Computed values

r2SCAN run on BaAu4Ga4 (I4/m) finished: B_0 = 74 GPa